Calculated properties

NdAgHg [P-6m2] by r2SCAN+rVV10 (remark: 4f moments left out; the magnetic order is undecided) => net magnetization 0.0 μB per atom
Sr4V4O11 [Pm] by time-dependent r2SCAN => energy of the dominant peak in the electron energy-loss spectrum from time-dependent DFT 30.9 eV
CuGa3P2Se2 [P-4m2] by an optimally tuned hybrid with spin-orbit coupling => theoretical energy band gap 1.7 eV
Hf6Fe16Si7 [Fm-3m] by DFT-r2SCAN => formation energy from the elements -0.4 eV atom⁻¹
K3EuV2O8 [P21/m] by DFT-r2SCAN => theoretical energy band gap 0.6 eV
(001)-oriented PaAs2 surface [P4/nmm] by r2SCAN+rVV10 => E_vac − EF 4.7 eV
Zr3TiN4 [R-3m] by DFT-r2SCAN => r2SCAN square-wire resistivity ρ (w = 8 nm, T = 300 K, any SOC correction included) 31.9 micro-ohm cm, electron transport relaxation time τtr at 300 K (Drude model, r2SCAN, incl. any SOC correction) 4.6 fs, Ziman resistivity ρe-ph at T = 77 K (r²SCAN plus SOC correction, if any) 2.09 micro-ohm cm, r2SCAN plasma energy including any spin-orbit correction 7.03 eV, r2SCAN phonon-limited temperature coefficient of resistivity α at 300 K with any correction for spin-orbit coupling 0.419 % per K, electrical resistivity anisotropy ratio (max/min) 1.06
Li2SnS3 [Cc] by r2SCAN+rVV10 => net magnetization 0.0 μB per atom